First-principles data

Calculations on Pd2PtCu (space group P4/mmm) with r2SCAN meta-GGA yield a near-Fermi-level density of states (DOS, window half-width ≈ 0.2 eV) of 1.407 states/eV per atom and an avg. Fermi velocity vF of 2.759 10⁵ m/s.
Calculations on Mg2GeSn (space group I4/mmm) with WC yield a near-Fermi-level density of states (DOS, window half-width ≈ 0.2 eV) of 0.400 states/eV per atom and an avg. Fermi velocity vF of 11.31 10⁵ m/s.